Computed values

Task: estimate the MS2 result for a neutral Sc vacancy in AgScS2 (space group R3m) (28-atom cell) (remark: doubtful: the moment doesn't fit the electron count, so bands are partly filled on this k-mesh).
Answer: total spin magnetic moment of the cell 0.559 Bohr magnetons and largest atomic spin magnetic moment 0.046 Bohr magnetons

Task: estimate the LAK result for a Va_Ba^× center (site 1 of 2) in 1:2 ordered perovskite Ba3MgNb2O9 (30 atoms/cell).
Answer: total spin magnetic moment of the cell 2 Bohr magnetons and largest atomic spin magnetic moment 0.384 Bohr magnetons

Q: What does WC give for a Si_As center in thortveitite-type As2Mg2O7 (space group C2/m) (1/6 substitution)?
A: The total spin magnetic moment of the cell is 1 Bohr magnetons and the largest atomic spin magnetic moment is 0.395 Bohr magnetons.

Q: What does PBEsol give for a Zn_Na center in LaNaO2 (space group R-3m) (1/7 substitution) (remark: doubtful)?
A: The total spin magnetic moment of the cell is 0.999 Bohr magnetons.

Task: estimate the r²SCAN result for a neutral H interstitial in Cu2O (space group Pn-3m) (24-atom cell).
Answer: total spin magnetic moment of the cell 0.969 Bohr magnetons and largest atomic spin magnetic moment 0.233 Bohr magnetons

Q: What does PBEsol give for a Va_Ge^× center in GeMgO3 (space group R32) (40 atoms/cell)?
A: The total spin magnetic moment of the cell is 4.001 Bohr magnetons and the largest atomic spin magnetic moment is 0.466 Bohr magnetons.

Task: estimate the BLYP result for an Y_Sr center in CoO6ReSr2 (space group I4/m) (x_Y = 10%) (remark: doubtful).
Answer: total spin magnetic moment of the cell 9 Bohr magnetons and largest atomic spin magnetic moment 2.312 Bohr magnetons

Q: What does r2SCAN+rVV10 give for a Va_Ga^× center (site 1 of 4) in Ga4SSeTe2 (space group P3m1) (32 atoms/cell) (remark: doubtful)?
A: The total spin magnetic moment of the cell is 0.064 Bohr magnetons and the largest atomic spin magnetic moment is 0.034 Bohr magnetons.